Q: What does r²SCAN+rVV10 give for ZnN<sub>4</sub>H<sub>8</sub>Te (#4)?
A: The gap slope with pressure is 143 meV/GPa, the computed gap slope with log volume is -3.08 eV, the computed least direct gap slope with log volume is -3.13 eV and the hydrostatic bulk modulus is 21.5 GPa.

Task: estimate the r²SCAN+U result for Mn<sub>2</sub>Fe<sub>3</sub>Ti(PO<sub>4</sub>)<sub>6</sub> (#1).
Answer: gap slope with pressure 13.8 meV/GPa, computed gap slope with log volume -1.78 eV, computed least direct gap slope with log volume -1.56 eV, log moment slope with log volume 0.15 and hydrostatic bulk modulus 129 GPa

Q: What does r2SCAN give for CsAs<sub>3</sub>O<sub>8</sub> (#15)?
A: The gap slope with pressure is 93.3 meV/GPa, the computed gap slope with log volume is -6.11 eV, the computed least direct gap slope with log volume is -6.11 eV and the hydrostatic bulk modulus is 65.5 GPa.

Task: estimate the r2SCAN result for Er3Ga5O12 (Ia-3d) (remark: 4f levels left out).
Answer: gap slope with pressure 38.0 meV/GPa, computed gap slope with log volume -6.94 eV, computed least direct gap slope with log volume -6.94 eV and hydrostatic bulk modulus 183 GPa

Q: What does r2SCAN give for PbTeO3 (P41)?
A: The gap slope with pressure is -56.8 meV/GPa, the computed gap slope with log volume is 2.03 eV, the computed least direct gap slope with log volume is 2.32 eV and the hydrostatic bulk modulus is 35.8 GPa.

Q: What does r2SCAN give for La2CuS4 (P21/c)?
A: The gap slope with pressure is -18.3 meV/GPa, the computed gap slope with log volume is 1.16 eV, the computed least direct gap slope with log volume is 1.33 eV and the hydrostatic bulk modulus is 63.7 GPa.

Q: What does r²SCAN+U give for YCoF<sub>5</sub> (#15)?
A: The gap slope with pressure is -11.0 meV/GPa, the computed gap slope with log volume is 1.04 eV, the computed least direct gap slope with log volume is 0.99 eV, the log moment slope with log volume is 0.02 and the hydrostatic bulk modulus is 95.1 GPa.

Q: What does r2SCAN give for SrP<sub>3</sub> (#12)?
A: The gap slope with pressure is -46.2 meV/GPa, the computed gap slope with log volume is 2.33 eV, the computed least direct gap slope with log volume is 2.33 eV and the hydrostatic bulk modulus is 50.5 GPa.

Q: What does r²SCAN+rVV10 give for Hg<sub>3</sub>Te<sub>2</sub>Br<sub>2</sub> (#199)?
A: The gap slope with pressure is -168 meV/GPa, the computed gap slope with log volume is 3.81 eV, the computed least direct gap slope with log volume is 3.14 eV and the hydrostatic bulk modulus is 22.7 GPa.

Q: What does r2SCAN give for spinel magnesium scandium selenide?
A: The gap slope with pressure is -19.2 meV/GPa, the computed gap slope with log volume is 1.21 eV, the computed least direct gap slope with log volume is 1.21 eV and the hydrostatic bulk modulus is 62.9 GPa.

Task: estimate the r2SCAN result for palladium metaarsenate (#162).
Answer: gap slope with pressure 1.8 meV/GPa, computed gap slope with log volume -0.28 eV, computed least direct gap slope with log volume -0.34 eV, log moment slope with log volume -0.01 and hydrostatic bulk modulus 154 GPa

Task: estimate the r²SCAN+rVV10 result for AgInSnSe<sub>4</sub> (#74).
Answer: gap slope with pressure 44.9 meV/GPa, computed gap slope with log volume -2.81 eV, computed least direct gap slope with log volume -3.13 eV and hydrostatic bulk modulus 62.5 GPa